With TASK, we obtain for Al2CaTe4 in P4/nbm (under biaxial strain of +1% in the (001) plane) a computed lowest direct bandgap of 2.722 eV.